DFT results

| crystal | space group | system | functional | result |
|---|---|---|---|---|
| CoMnP | P-62m | - | DFT (PBE) | density of states within about 0.2 eV of the Fermi level 0.473 states/eV per atom; spin polarisation near the Fermi level -43.82 %; largest spin moment on one atom 2.901 μB |
| ReMoO6 | P4/mmm | at 2.5 GPa | DFT (r2SCAN) | density of states within about 0.2 eV of the Fermi level 0.157 states/eV per atom |